First-principles data

* NaErS2 in R-3m, Na vacancy: r2SCAN with HSE06 band edges (remark: further charges may be stable) no. of unpaired electrons for defect charge +1 0.00, no. of unpaired electrons for defect charge 0 1, no. of unpaired electrons for defect charge -1 0.00
* antipolar orthorhombic zirconium dioxide, Nb dopant on a Zr site: r2SCAN with HSE06 band edges no. of unpaired electrons for defect charge +1 0.00, no. of unpaired electrons for defect charge 0 1, no. of unpaired electrons for defect charge -1 2